{"formula": "indium gallium zinc oxide", "sg": "P2/m", "case": "H_i–F_i complex, Ga and Zn ordered in rows, charge 0, C1 symmetry, atom: the defect's H, with 1 O as neighbours", "xc": "r²SCAN", "distance H···F (to the nearest acceptor that the O-H faces) [Å]": 1.98, "distance O···F (to the nearest acceptor that the O-H faces) [Å]": 2.24, "angle O-H···F (to the nearest acceptor that the O-H faces) [degrees]": 92}